Calculated properties

1. W5Mo7 (space group P2/m, no. 10), neutral Mo monovacancy (V_Mo) (site 2 of 4), 24-atom cell, W-rich growth conditions: MACE-MPA-0 (machine-learned potential) formation enthalpy 3.12 eV
2. Ti2VC2 (space group C2/m, no. 12), neutral vanadium on the Ti site (4-fold site), 30-atom host supercell, chemical potentials taken from the elemental phases: hybrid DFT (HSE06) (remark: doubtful: it includes the strain energy of another functional's geometry) formation enthalpy 0.48 eV
3. ZrPdGe (space group P21/m, no. 11), neutral Zr monovacancy (V_Zr) (next to 5 Ge, 6 Pd and 4 Zr), 36-atom host supercell, chemical potentials taken from the elemental phases: MACE-MPA-0 (machine-learned potential) formation enthalpy 2.86 eV
4. Ba2CuGa3Al4 (space group P-4m2, no. 115), neutral Ba monovacancy (V_Ba), 30-atom host supercell, chemical potentials taken from the elemental phases: DFT-PBEsol formation enthalpy 3.38 eV
5. RuIrCu2Al8 (space group C222, no. 21), neutral Cu monovacancy (V_Cu) (next to 8 Al and 2 Ru), 36-atom host supercell, chemical potentials taken from the elemental phases: rev-vdW-DF2 (remark: doubtful: it includes the strain energy of another functional's geometry) formation enthalpy 0.97 eV
6. CeC3O6H3 (space group R3m, no. 160), neutral interstitial C (C_i), 26-atom host supercell, chemical potentials taken from the elemental phases: DFT-PBEsol formation enthalpy 2.77 eV
7. Sr3NbFe2O9 (space group P-3m1, no. 164), neutral interstitial O (O_i), 45-atom host supercell, chemical potentials taken from the elemental phases: DFT (r2SCAN) formation enthalpy 1.46 eV
8. MgCu5 (space group P6/mmm, no. 191), neutral Cu monovacancy (V_Cu) (12-fold site), 36-atom cell, Cu-rich growth conditions: DFT-PBEsol formation enthalpy 1.05 eV
9. La2Cu3Al (space group P63/mmc, no. 194), neutral La on the Al site (La_Al), 36-atom host supercell, chemical potentials taken from the elemental phases: BEEF-vdW (remark: doubtful: it includes the strain energy of another functional's geometry) formation enthalpy 2.79 eV
10. SrZnBiH (space group P3m1), neutral H vacancy, 36-atom cell, from the pure elements: vdW-DF3-opt1 (remark: doubtful) formation enthalpy 0.73 eV
11. NaLiPo (space group P4/nmm, no. 129), neutral Na on the Li site (Na_Li), 24-atom host supercell, chemical potentials taken from the elemental phases: WC formation enthalpy 0.47 eV
12. RbCd4P2As (space group R-3m, no. 166), neutral Rb monovacancy (V_Rb), 32-atom host supercell, chemical potentials taken from the elemental phases: hybrid DFT (HSE06) (remark: doubtful: it includes the strain energy of another functional's geometry) formation enthalpy 2.23 eV
13. ScPtGe (space group Pnma, no. 62), neutral Pt on the Ge site (Pt_Ge), 24-atom host supercell, chemical potentials taken from the elemental phases: DFT (r2SCAN) formation enthalpy 0.55 eV
14. LaNbO4 (space group P2/c, no. 13), neutral Nb monovacancy (V_Nb), 24-atom host supercell, chemical potentials taken from the elemental phases: DFT-PBEsol formation enthalpy 16.89 eV
15. Y3Sc2In2N7 (space group R3m, no. 160), neutral Y on the Sc site (Y_Sc) (site 2 of 2), 42-atom host supercell, chemical potentials taken from the elemental phases: DFT (r2SCAN) formation enthalpy 0.27 eV
16. Ca2AlNbO6 (space group P21/c, no. 14), neutral Nb monovacancy (V_Nb), 40-atom host supercell, chemical potentials taken from the elemental phases: DFT-PBEsol formation enthalpy 17.16 eV